Simulation summary

[r2SCAN] Ni3InAl2, (110) film, about 8 Å thick (on the ordered crystal's own axes), with Ga for the outermost Al: DOS near E_F (about ±0.2 eV) = 0.500 states/eV per atom